| Compound | Case | Theory | Remark | Shortest interfacial Co-Cu bond, adsorbate Co to substrate Cu [Å] | Shortest interfacial C-Cu bond, adsorbate C to substrate Cu [Å] | Shortest interfacial O-Cu bond, adsorbate O to substrate Cu [Å] | Shortest interfacial C-O bond, adsorbate C to substrate O [Å] | Maximum adsorption-induced Co–C bond length change [Å] | Largest Co-Co bond length change upon adsorption [Å] |
|---|---|---|---|---|---|---|---|---|---|
| dicobalt hexacarbonyl tert-butylacetylene adsorbed on bare Cu2O(111) | molecularly adsorbed at 0.81 per nm² | r2SCAN+rVV10 | partly dissociated, with a bond stretched by over 18%; the surface is metastable, as it has a lower form; a bond of the surface opens | 2.45 | 1.99 | 1.88 | 1.36 | 0.940 | 0.169 |